Crystal	System	Functional	Remark	Infrared intensity per cell for polarization perpendicular to the surface [km/mol]
OH-terminated amorphous SiO2 (4.1 OH nm⁻²)	band of the O-H stretch of hydrogen-bonded OH bonded to Si (the higher in wavenumber of 2 such; one mode per cell) at the reacting site after the step O-H* + Si(nPr)(OMe)3 → O-Si(OMe)3* + C3H8, 1.5 nm² supercell	PBEsol	not checked against measurements; one small patch, and a learned potential made the glass; the product may have lower forms	1.2